Simulation summary

Q: What does DFT-PBEsol give for Mg3ZnO4 in Pm-3m, no. 221 (-3% uniaxial strain along [111])?
A: The theoretical Eg^dir is 3.342 eV.